Calculated properties

r2SCAN on r2SCAN+rVV10 geometries gives a C atom (in a molecule with no bond to the surface; bonded to 2 H and 2 C; C-C 1.49 to 1.52 Å) of intact adsorbed butanal on α-cristobalite SiO2(101) with 4.9 single silanols per nm² (coverage 0.61 per nm²) (remark: at best metastable, as a reacted form is lower) a Bader charge of C (ground state) of 0.01 e, a Bader charge of C (with the core hole, counting its charge) of -1.11 e and an adsorbate's gain of Bader electrons with the core hole (which overstates the charge transfer) of 0.06.
r2SCAN on r2SCAN+rVV10 geometries gives a C atom (bonded to O and 2 C, and to O of the surface) of intact adsorbed hexafluoroacetylacetone (enol) on bare α-Al2O3(0001) (coverage 0.73 per nm²) (remark: at best metastable, as a reacted form is lower; a bond of the surface opens) a Bader charge of C (ground state) of 1.12 e, a Bader charge of C (with the core hole, counting its charge) of -0.01 e and an adsorbate's gain of Bader electrons with the core hole (which overstates the charge transfer) of 0.56.
r2SCAN on r2SCAN+rVV10 geometries predicts that a C atom (in CH3; bonded to 3 H, and to 3 W of the surface; one of 2 alike) of reacted GaMe3 (split into CH3Ga (on W) and 2 × CH3 (on W)) on adsorbate-free W(110) (0.88 nm⁻² coverage) (remark: other products may be lower) has a Bader charge of C (ground state) of -0.62 e, a Bader charge of C (with the core hole, counting its charge) of -1.32 e, an adsorbate's gain of Bader electrons with the core hole (which overstates the charge transfer) of 0.67 and a range of the initial-state C 1s shifts over the like atoms (highest less lowest) of 0.08 eV.
r2SCAN on r2SCAN+rVV10 geometries predicts that a C atom (bonded to H, 2 C and Fe; one of 10 alike) of gaseous bis(cyclopentadienyl)iron (FeCp2) (gas phase, single molecule) has a Bader charge of C (ground state) of -0.18 e and a Bader charge of C (with the core hole, counting its charge) of -1.24 e.
r2SCAN on r2SCAN+rVV10 geometries predicts that a C atom (bonded to H, O and C) of intact adsorbed benzaldehyde on a-HfO₂ functionalized with OH at 6.7 groups/nm² (0.84 nm⁻² coverage) (remark: one small patch, and a learned potential made the glass) has a Bader charge of C (ground state) of 0.92 e.
r2SCAN on r2SCAN+rVV10 geometries gives a C atom (in C10H9Ru; bonded to H, 2 C and Ru; one of 9 alike) of the adsorbed product of the step RuCp2 → C10H9Ru* + H* (RuCp2 dissociates at a C-H bond of a ring) on adsorbate-free Pt(111) (0.94 nm⁻² coverage) (remark: the program warned about the relaxation's electronic state; the product may have lower forms) a Bader charge of C (ground state) of -0.07 e and a range of the initial-state C 1s shifts over the like atoms (highest less lowest) of 0.59 eV.
r2SCAN on r2SCAN+rVV10 geometries gives a C atom (in C3H9HfO3; bonded to 3 H and O; one of 3 alike) of the adsorbed product of the step N-H* + Hf(OMe)4 → N-Hf(OMe)3* + MeOH on β-Si₃N₄(0001) surface with 6.0 NH₂ and 6.0 NH groups per nm² (0.67 nm⁻² coverage) (remark: the product may have lower forms) a Bader charge of C (ground state) of 0.59 e, a Bader charge of C (with the core hole, counting its charge) of -0.52 e, an adsorbate's gain of Bader electrons with the core hole (which overstates the charge transfer) of 0.17 and a range of the initial-state C 1s shifts over the like atoms (highest less lowest) of 0.12 eV.
r2SCAN on r2SCAN+rVV10 geometries gives a C atom (bonded to 3 H and Si, and to Mo of the surface; one of 2 alike) of intact adsorbed SiMe3(NHSiMe3) on adsorbate-free Mo(110) (0.89 nm⁻² coverage) a Bader charge of C (ground state) of -0.79 e, a Bader charge of C (with the core hole, counting its charge) of -1.49 e and an adsorbate's gain of Bader electrons with the core hole (which overstates the charge transfer) of 0.48.
r2SCAN on r2SCAN+rVV10 geometries predicts that a C atom (in C6H19N2Si, which has no bond to the surface; bonded to 3 H and N; C-N 1.46 Å) of reacted SiMe2(NMe2)2 (turned into C6H19N2Si (with H from the slab, with no bond to the surface)) on TiN(111) slab capped by a complete O plane in place of the next N plane, with one O–H bond per three capping O atoms (1.08 nm⁻² coverage) (remark: an idealized termination; other products may be lower; the hole is probably overscreened in this small cell; a charge-transfer final state, so the main line may lie higher) has a Bader charge of C (with the core hole, counting its charge) of -0.82 e and an adsorbate's gain of Bader electrons with the core hole (which overstates the charge transfer) of 0.61.
r2SCAN on r2SCAN+rVV10 geometries gives a C atom (in C8H10O2Ru; bonded to 3 C and Ru; one of 2 alike) of reacted tricarbonyl(2,3-dimethylbutadiene)ruthenium (split into C8H10O2Ru (on Al and Ru) and CO (on Ru)) on clean (110) surface of RuAl (1.00 nm⁻² coverage) (remark: other products may be lower) a Bader charge of C (ground state) of -0.15 e and a range of the initial-state C 1s shifts over the like atoms (highest less lowest) of 0.12 eV.
r2SCAN on r2SCAN+rVV10 geometries gives a C atom (bonded to 3 H and N; one of 6 alike) of intact adsorbed SiH(NMe2)3 on Ru(0001)-(2×2) with 0.25 ML of O in hcp sites (0.99 nm⁻² coverage) (remark: at best metastable, as a reacted form is lower; the hole is probably overscreened in this small cell) a Bader charge of C (with the core hole, counting its charge) of -0.73 e and an adsorbate's gain of Bader electrons with the core hole (which overstates the charge transfer) of 0.45.
r2SCAN on r2SCAN+rVV10 geometries gives a C atom (bonded to 3 H and O) of intact adsorbed MeOH on clean (10-10) surface of AlN (1.08 nm⁻² coverage) (remark: at best metastable, as a reacted form is lower) a Bader charge of C (ground state) of 0.40 e, a Bader charge of C (with the core hole, counting its charge) of -0.65 e and an adsorbate's gain of Bader electrons with the core hole (which overstates the charge transfer) of 0.22.
r2SCAN on r2SCAN+rVV10 geometries predicts that a C atom (in C5H11O2; bonded to H, 2 O and C) of reacted tBuCOOH (turned into C5H11O2 (with H from the slab, on Si)) on Si0.5Ge0.5(100)-(2×1), with one H on each dimer atom (coverage 0.82 per nm²) (remark: one random arrangement of the alloy; other products may be lower) has a Bader charge of C (ground state) of 1.05 e, a Bader charge of C (with the core hole, counting its charge) of -0.03 e and an adsorbate's gain of Bader electrons with the core hole (which overstates the charge transfer) of 0.17.
r2SCAN on r2SCAN+rVV10 geometries predicts that a C atom (bonded to 2 H, O and C; C-O 1.50 Å, C-C 1.50 Å) of intact adsorbed Si(OEt)4 on p(2×2) asymmetric-dimer reconstruction of clean Si(100) (0.85 nm⁻² coverage) (remark: at best metastable, as a reacted form is lower) has a Bader charge of C (ground state) of 0.29 e.
DFT (r2SCAN) predicts that the Si-C pair (Si_Zr–C_O) in monoclinic zirconia (P2₁/c) (charge +2, on the O site with 3 Zr at 2.05 to 2.16 Å, atom: C with 2 O at 1.43 to 1.47 Å, 1 Si at 1.85 Å and 1 Zr at 2.44 Å, part of the defect) has a Bader charge of C (ground state) of -0.07 e.
DFT (r2SCAN) gives interstitial Ta (Taᵢ) in 4H-silicon carbide (P6₃mc) (4H, q = +3) a Bader charge of C (one atom 1.9 Å from the defect's centre) of -2.19 e, a Bader charge of C (mean over 2 atoms 2.2 Å from the defect's centre) of -2.56 e, a Bader charge of Si (one atom 2.3 Å from the defect's centre) of 2.34 e, a Bader charge of C (mean over 2 atoms 2.3 Å from the defect's centre) of -2.62 e, a Bader charge of Si (mean over 2 atoms 2.4 Å from the defect's centre) of 2.62 e and a Bader charge of Si (mean over 2 atoms 2.5 Å from the defect's centre) of 2.66 e.